According to PBEsol, an iridium substitutional on zirconium in K2NiF4-type Ba$_{2}$ZrO$_{4}$ (1/5 substitution) has a substitutional energy of 7.92 eV.
At the r2SCAN+rVV10 level, a platinum substitutional on rhodium in CuRhSiS$_{4}$ (space group #74) (1/4 substitution) shows a substitutional energy of 1.45 eV.
At the HSE06 level, a manganese substitutional on cadmium in cadmium arsenide (CdAs$_{2}$) (space group #98) (1/16 substitution) (remark: doubtful: it includes the strain energy of another functional's geometry) shows a substitutional energy of -0.20 eV.
At the SG4 level, a cadmium substitutional on scandium in intermetallic MgScNiCu (space group #216) (1/8 substitution) shows a substitutional energy of 0.98 eV.
At the HSE06 level, Ti substituting for In in TlCu2InCl6 (space group R-3) (1 in 4) (remark: doubtful: it includes the strain energy of another functional's geometry) shows a substitutional energy of -2.46 eV.
According to PBEsol, Mo substituting for Sb in YCd2SbO6 (space group R3) (1 in 4) has a substitutional energy of -0.71 eV.
According to HSE06, a tin substitutional on indium (next to 3 As and 1 Sb) in InAl$_{2}$As$_{2}$Sb (space group #6) (1/4 substitution) (remark: doubtful: it includes the strain energy of another functional's geometry) has a substitutional energy of 1.33 eV.
According to PET-MAD-S 1.6 (machine-learned potential), a phosphorus substitutional on selenium (site 7 of 7) in Pt$_{3}$ZrTeSe$_{7}$ (space group #156) (1/21 substitution) (remark: doubtful: it includes the strain energy of another functional's geometry) has a substitutional energy of 0.48 eV.